Calculated properties

gaseous RuCl2(CO)3, name: tricarbonyldichlororuthenium by G0W0@ωB97X-D3(BJ)//ωB97X-D3(BJ) (remark: not checked against measurements) => binding energy of the occupied level numbered 1 from the HOMO, degenerate sets counted once 9.8 eV, binding energy of the occupied level numbered 2 from the HOMO, degenerate sets counted once 10.0 eV, binding energy of the occupied level numbered 3 from the HOMO, degenerate sets counted once 10.3 eV, binding energy of the occupied level numbered 4 from the HOMO, degenerate sets counted once 10.6 eV, binding energy of the occupied level numbered 5 from the HOMO, degenerate sets counted once 11.8 eV, binding energy of the occupied level numbered 6 from the HOMO, degenerate sets counted once 12.0 eV
Hf(CH3NCH2)(N(CH3)2)2Cp adsorbed on Hf/N-terminated HfN(100) by r²SCAN+rVV10//rev-vdW-DF2 (remark: the same calculation in rev-vdW-DF2 missed its lab check; some starts fell apart, so it may be short-lived) => energy of formation from Hf(s), CH4(g), NH3(g) and H2(g) 6.83 eV
hydroxylated monoclinic HfO2(-111), with 2.3 terminal OH and 2.3 bridging OH per nm², surface Hf atom (bonded to 6 O, and to I of the adsorbate; 1.8 Å below the adsorbate-free surface's top heavy atom; one of 2 alike) beside intact adsorbed SiI4, coverage 0.76 per nm² by r²SCAN ΔSCF on r²SCAN+rVV10 geometries (remark: its lab check passed, but had no case like this; partly dissociated, with a bond stretched by over 18%; at best metastable, as a reacted form is lower; less sure for a transition metal in a compound) => Hf 4f7/2 CLS relative to the substrate component 0.06 eV, ΔBE_initial(Hf 4f7/2) vs. substrate peak 0.11 eV, relaxation contribution to the Hf 4f7/2 chemical shift with respect to the substrate peak -0.05 eV
amorphous SiO2 surface bearing 4.1 OH per square nanometre, etch step (*O)2SiF2 + HF(g) + NH3(g) → (*O)SiF3 + *OH + NH3(g) (HF breaking the Si-O back bond, with NH3 as the proton's relay; once the site has reacted with 1 HF), initial Si site coordination: 2 F at 1.57/1.57 Å + 2 O at 1.61/1.61 Å, A_cell = 1.45 nm² by r²SCAN+rVV10 (remark: not checked against measurements; one patch of a glass that a learned potential made; one site of one small amorphous model; the surface is metastable, as it has a lower form) => ΔE (separated reactants → separated products) -0.41 eV, most favorable ΔE_r among the sites examined, with reactants and products both at infinite separation -0.66 eV, ΔE_rxn (separated reactants → adsorbed products, before desorption) -1.19 eV
perovskite SrZrO3 with 1 Na for Sr and 1 F for O in 8 formula units, lowest arrangement found, stress-free, space group Pm by DFT-PBEsol (remark: not checked against measurements; its force constants are noisier than usual) => minimum Γ-point optical phonon wavenumber (40-atom cell, without LO/TO splitting) 69 1/cm, highest optical phonon frequency at q = 0 (40-atom cell, no non-analytical correction) 784 1/cm
1,3-cyclohexadiene adsorbed on Mo(110) precovered with 2.9 (CH3)3CN per nm², 1.75 nm² cell, chd: 1,3-cyclohexadiene by rev-vdW-DF2 => net adsorbate charge (Bader partitioning of the electron density) -1.07 e, work function change upon adsorption, ΔΦ -0.25 eV, highest harmonic vibrational frequency of the adsorbate 2905 1/cm
amorphous gallium zinc oxide with an atomic Ga:Zn ratio of 1:2, hydroxyl's O at interstitial H (charge -1; with two electrons trapped on metals) by LAK ΔSCF on r²SCAN geometries (remark: a learned potential made the glass; without the cell's charged background, about 0.2 eV higher per unit of positive charge; some sites may ionize in a larger cell; some sites aren't minima in HSE06; most sites include a lasting rearrangement of the glass; most sites are probably less stable than at charge +1) => O 1s core-level shift (CLS) averaged over 32 sites and referenced to the mean O binding energy in the defect-free film 1.13 eV, O 1s BE shift vs. the defect-free film's O mean (lowest of 32 sites) 0.09 eV, O 1s core-level shift (CLS) from the mean O 1s BE of the defect-free film, maximum across 32 sites 2.47 eV, O 1s ⟨ΔE_b⟩ over the 3 sites with bonds to 2 Ga (zero at the mean O binding energy of the film without defects) 1.41 eV, O 1s core-level binding energy shift relative to the O average in the defect-free film, averaged over the 5 sites bonded to 1 Ga and 1 Zn 1.35 eV, O 1s core-level binding energy shift relative to the O average in the defect-free film, averaged over the 10 sites bonded to 1 Ga and 2 Zn 1.32 eV
Al3Ni2 (P-3m1), freestanding 0.2-nm-thick (11-20)-oriented thin film, thickness of 1 atomic plane by PBEsol on rescaled r²SCAN geometries (remark: not checked against measurements) => energy per atom relative to the bulk crystal at 0 K 1.517 eV per atom, (E − E_bulk)/A at 0 K (A the nominal surface area) 1.80 J m-2